N_O in amorphous In-Ga-Zn-O (In:Ga:Zn = 2:1:1), O site with nearest neighbors before doping at 1.86 and 1.88 Å (Ga), 2.10 Å (Zn) and 2.14 Å (In), E$_C$ − E$_F$ = 0, energies referred to ½N$_2$ and ½O$_2$ by HISS (remark: a learned potential made the glass; not checked against measurements, and a related check on crystals missed; a single hole may be bound too weakly; one site in one model) -> formation energy of the defect in the 0 charge state 5.27 eV
interstitial O in amorphous InGaZnO4, at a site where it rests at charge 0 as a peroxide ion, with O bonded to Ga at 1.88 Å, Zn at 1.98 Å, and O bonded to Zn at 2.02 Å, In at 2.45 Å, Fermi level at the conduction band minimum, against ½O2 by hybrid DFT (HSE06) (remark: a learned potential made the glass; not checked against measurements, and a related check on crystals missed; one site in one model) -> formation energy of the defect in the 0 charge state 0.91 eV
Ru(CO)3 adsorbed on Ru(10-15) by RPBE//rev-vdW-DF2 (remark: the same calculation in rev-vdW-DF2 missed its lab check) -> formation energy (reference phases: Ru(s), CH$_4$(g), H$_2$O(g), H$_2$(g)) 4.07 eV
CH$_3$N(CH$_2$)CH$_2$CH$_2$N(CH$_3$)CH$_3$/NiSi(111) with mixed Ni/Si termination by RPBE//rev-vdW-DF2 (remark: the same calculation in rev-vdW-DF2 missed its lab check) -> reaction energy to form it from the gases CH$_4$, NH$_3$ and H$_2$ 7.53 eV
single C atom bound to the Co/Si-terminated CoSi(100) slab already carrying 12.8 extra Si adatoms per nm², slab area 1.17 × 10⁻¹⁴ cm² per cell by r2SCAN+rVV10//rev-vdW-DF2 (remark: the same calculation in rev-vdW-DF2 missed its lab check on clean surfaces; the surface itself rearranges; the slab's lower magnetic state isn't used) -> formation energy relative to CH$_4$(g) and H$_2$(g) 2.39 eV, shift in adsorption energy vs. the clean surface (positive if weaker) -0.39 eV
SiH$_2$CH$_3$/C54-TiSi$_2$(111) (Si-terminated) by RPBE//rev-vdW-DF2 (remark: the same calculation in rev-vdW-DF2 missed its lab check) -> reaction energy to form it from the gases CH$_4$, SiH$_4$ and H$_2$ 0.34 eV
Mo(CH$_3$)F$_5$/Mo(111) by rev-vdW-DF2 (remark: this method missed its lab check) -> formation energy (reference phases: Mo(s), CH$_4$(g), HF(g), H$_2$(g)) -4.56 eV
Rh(CH$_3$)(PF$_3$)$_2$/RhAl(110) with mixed Al/Rh termination by r2SCAN+rVV10//rev-vdW-DF2 (remark: the same calculation in rev-vdW-DF2 missed its lab check) -> energy of formation from Rh(s), CH$_4$(g), HF(g), PH$_3$(g) and H$_2$(g) -4.85 eV
interstitial hydrogen near the Si$_4$O$_5$N$_2$/Si(001) heterointerface, 0.9 Å into the Si from interface 1, bonded to 1 N at charge +1, bonded to 1 Si at charge -1, Fermi level at the VBM of Si, against H2 molecules by HISS (remark: one site in one model; its depth differs with its charge; not checked against measurements) -> formation energy, charge state +1 -0.41 eV
SiHF$_2$* on Si-terminated CoSi$_2$(111) by RPBE//rev-vdW-DF2 (remark: the same calculation in rev-vdW-DF2 missed its lab check) -> reaction energy to form it from the gases HF, SiH$_4$ and H$_2$ -2.60 eV
Cl interstitial in amorphous In-Ga-Zn-O (In:Ga:Zn = 2:3:1), site where it sits as a chloride ion in charge state -1, Cl bonded to two In atoms at 2.56 and 2.74 Å, E$_F$ at the CBM, relative to ½Cl$_2$ by HISS (remark: a learned potential made the glass; not checked against measurements; one site in one model; includes a lasting rearrangement of the glass) -> formation energy of the defect in the -1 charge state -0.99 eV
Co(CH$_2$CHCH$_2$)(CO)/CoAl(110) with mixed Al/Co termination by optB88-vdW//rev-vdW-DF2 (remark: the same calculation in rev-vdW-DF2 missed its lab check) -> formation energy (reference phases: Co(s), CH$_4$(g), H$_2$O(g), H$_2$(g)) 3.73 eV
CH2CH adsorbed on Si-terminated TaSi2(10-12) by RPBE//rev-vdW-DF2 (remark: the same calculation in rev-vdW-DF2 missed its lab check) -> formation energy relative to CH$_4$(g) and H$_2$(g) 2.25 eV
interstitial O$_2$ in a-InGaZnO with In:Ga:Zn = 10:1:1, E$_F$ = E$_C$, O$_2$ gas reference, site bordering a void, molecular O$_2$ with S = 1 for q = 0, O–In bond length 2.64 Å, other O without metal bonds by DFT (r2SCAN) (remark: a learned potential made the glass; not checked against measurements, and a related check on crystals missed; without dispersion; one site in one model; includes a lasting rearrangement of the glass) -> formation energy of the defect in the -2 charge state 0.29 eV
V_O near the a-Al$_2$O$_3$/a-InGaZn$_4$O$_7$ interface, d = 4.1 Å from interface 1 into a-Al$_2$O$_3$, local coordination 3 × Al, E$_F$ = E$_V$ (a-InGaZn$_4$O$_7$), μ ref. O$_2$ molecule by HISS (remark: one site in one model; not checked against measurements) -> formation energy, charge state +1 2.78 eV
B(ads) on Rh(111) by r2SCAN+rVV10//rev-vdW-DF2 (remark: the same calculation in rev-vdW-DF2 missed its lab check; the slab's lower magnetic state isn't used) -> formation energy relative to BH$_3$(g) and H$_2$(g) -1.44 eV
TaNCl$_4$ on N-terminated ε-TaN(10-11) by r2SCAN+rVV10//rev-vdW-DF2 (remark: the same calculation in rev-vdW-DF2 missed its lab check; some starts fell apart, so it may be short-lived) -> formation energy (reference phases: Ta(s), HCl(g), NH$_3$(g), H$_2$(g)) -7.64 eV
interstitial H in amorphous In-Ga-Zn oxide (In:Ga:Zn = 1:1:2), mean over 10 sites with 1 In + 1 Zn around the site, Fermi level at the conduction band minimum, against ½H2 by hybrid DFT (HSE06) (remark: a learned potential made the glass; not checked against measurements) -> E$_f$ (q = -1, hydride only at q = -1) 0.97 eV
CHCHCCH(ads) on hex. MoSi$_2$(10-11) (Si-term.) by RPBE//rev-vdW-DF2 (remark: the same calculation in rev-vdW-DF2 missed its lab check) -> formation energy relative to CH$_4$(g) and H$_2$(g) 5.27 eV
CCHCHCHC adsorbed on Ir(111) by rev-vdW-DF2 (remark: this method missed its lab check) -> formation energy relative to CH$_4$(g) and H$_2$(g) 4.33 eV
CHCHC on the Si-terminated PtSi(011) surface (axes b < a < c) by optB88-vdW//rev-vdW-DF2 (remark: the same calculation in rev-vdW-DF2 missed its lab check) -> formation energy relative to CH$_4$(g) and H$_2$(g) 4.80 eV
oxygen interstitial defect in a-In-Zn-O, In/Zn = 1/3, mean over 6 sites with 2 In + 2 Zn around the defect's anion, Fermi level at the conduction band minimum, against ½O2 by hybrid DFT (HSE06) (remark: a learned potential made the glass; not checked against measurements, and a related check on crystals missed) -> formation energy of the defect in the -2 charge state -0.25 eV
chain-C6 adsorbed on Si-terminated NiSi2(111), chain-C6: a chain of bare carbon atoms by r2SCAN+rVV10//rev-vdW-DF2 (remark: the same calculation in rev-vdW-DF2 missed its lab check; the surface itself rearranges) -> formation energy relative to CH$_4$(g) and H$_2$(g) 13.56 eV
Ti(cyclo[CCHCHCHCHCH])(C6H6) adsorbed on N/Ti-terminated TiN(100) by rev-vdW-DF2 (remark: this method missed its lab check) -> formation energy relative to Ti(s), CH$_4$(g) and H$_2$(g) 11.47 eV
H interstitial near SiO$_2$ on polar-face 4H-SiC, 4.1 Å into the amorphous SiO2 from interface 2, the C face, (000-1), of 4H-SiC against SiO2, bonded to 1 O at charge +1, bonded to 1 Si at charge -1, Fermi level at the VBM of 4H-SiC, against H2 molecules by DFT (r2SCAN) (remark: one site in one model; not checked against measurements) -> formation energy, charge state +1 -0.96 eV, formation energy, charge state 0 2.27 eV, formation energy, charge state -1 3.99 eV
CCC* on Si-terminated Mo$_5$Si$_3$(110) by rev-vdW-DF2 (remark: this method missed its lab check) -> formation energy relative to CH$_4$(g) and H$_2$(g) 5.01 eV
interstitial Cl in amorphous In-Ga-Zn oxide (In:Ga:Zn = 1:3:6), at a site where it rests at charge -1 as a chloride ion, with Cl bonded to Zn at 2.28 Å, Zn at 2.34 Å, Fermi level at the conduction band minimum, against ½Cl2 by HISS (remark: a learned potential made the glass; not checked against measurements; one site in one model) -> formation energy of the defect in the -1 charge state -1.42 eV
C2 adsorbed on Al/Sc-terminated Al3Sc(111) by r2SCAN+rVV10//rev-vdW-DF2 (remark: the same calculation in rev-vdW-DF2 missed its lab check; the surface itself rearranges) -> formation energy relative to CH$_4$(g) and H$_2$(g) 3.46 eV
Zn(hfac) adsorbed on Cu(111), hfac: hexafluoroacetylacetonate by r2SCAN+rVV10//rev-vdW-DF2 (remark: the same calculation in rev-vdW-DF2 missed its lab check) -> energy of formation from Zn(s), H$_2$O(g), CH$_4$(g), HF(g) and H$_2$(g) 9.13 eV
CH2C(C)CH2 adsorbed on Al-terminated θ-CuAl2(001) by r2SCAN+rVV10//rev-vdW-DF2 (remark: the same calculation in rev-vdW-DF2 missed its lab check; the surface itself rearranges) -> formation energy relative to CH$_4$(g) and H$_2$(g) 4.41 eV
Ni(dmap) adsorbed on Ni(111), dmap: 1-dimethylamino-2-propoxide by RPBE//rev-vdW-DF2 (remark: the same calculation in rev-vdW-DF2 missed its lab check) -> energy of formation from Ni(s), CH$_4$(g), H$_2$O(g), NH$_3$(g) and H$_2$(g) 6.25 eV
nitrogen incorporated in place of oxygen in an amorphous In-Zn-O network (In-to-Zn ratio of 1 to 1), O site coordinated by two Zn (1.95, 2.08 Å) and two In (2.07, 2.14 Å) in the pristine host, Fermi level at CBM, relative to ½N$_2$ and ½O$_2$ by hybrid DFT (HSE06) (remark: a learned potential made the glass; not checked against measurements, and a related check on crystals missed; a single hole may be bound too weakly; one site in one model) -> formation energy of the defect in the 0 charge state 4.93 eV